r²SCAN predicts that Ru2NbAl [P4/mmm] has a ρλ along the worst axis of 49.8 ×10⁻¹⁶ Ω m². r²SCAN gives La4RuAu3 [Pm] a ρλ along the worst axis of 27.2 ×10⁻¹⁶ Ω m². r²SCAN predicts that Ca2AlSi [Amm2] has a ρλ along the worst axis of 87.6 ×10⁻¹⁶ Ω m². r²SCAN gives NiRhSi [P4/nmm] a ρλ along the worst axis of 11.5 ×10⁻¹⁶ Ω m². r²SCAN+rVV10 predicts that AgBi [P6_3/mmc] has a ρλ along the worst axis of 10.4 ×10⁻¹⁶ Ω m². r²SCAN predicts that MgHf2FeIr2Al2 [P-4m2] has a ρλ along the worst axis of 26.3 ×10⁻¹⁶ Ω m². r²SCAN+U predicts that Co2Fe3Sn(PO4)6 [P1] has a ρλ along the worst axis of 639 ×10⁻¹⁶ Ω m² and a spin polarisation of the current of -99 %. r²SCAN gives Ta5Zn [Cmmm] a ρλ along the worst axis of 14.6 ×10⁻¹⁶ Ω m². r²SCAN gives VRh4Zn2In [P4/mmm] a ρλ along the worst axis of 26.2 ×10⁻¹⁶ Ω m². r²SCAN gives HfTiMnFe [P4mm] a ρλ along the worst axis of 9.84 ×10⁻¹⁶ Ω m² and a spin polarisation of the current of 37 %. r²SCAN gives V6CrFe [C2/m] a ρλ along the worst axis of 14.3 ×10⁻¹⁶ Ω m². r²SCAN predicts that La2Y2In [R-3m] has a ρλ along the worst axis of 36.2 ×10⁻¹⁶ Ω m². r²SCAN predicts that Sc2MnFe2 [Pmmn] has a ρλ along the worst axis of 45.9 ×10⁻¹⁶ Ω m². r²SCAN gives Pd8Ga2Sb [C2/m] a ρλ along the worst axis of 15.6 ×10⁻¹⁶ Ω m². r²SCAN gives Sr3Au3In8 [C2/m] a ρλ along the worst axis of 32.5 ×10⁻¹⁶ Ω m². r²SCAN+rVV10 predicts that Ag2PbIrCl8 [P2/m] has a ρλ along the worst axis of 107 ×10⁻¹⁶ Ω m² and a spin polarisation of the current of -76 %.